Computed values

tetragonal Cd$_2$GeS$_4$ [#82] / PBEsol / c$_{33}$ 41.83 GPa / c$_{44}$ 22.40 GPa / Poisson's ratio ν$_H$ in the Hill approximation 0.273 / longitudinal wave speed c$_L$ in a polycrystal 3.705 km s⁻¹ / aggregate shear-wave velocity V$_S$ 2.070 km s⁻¹ / Debye temperature from elastic wave velocities 241.2 K
cubic FeCo$_2$Pb [#225], keeping the FeCo$_2$Ge lattice / PET-OMat-S (machine-learned potential) / softest optical mode frequency at q = 0 (negative if unstable) 222.5 cm-1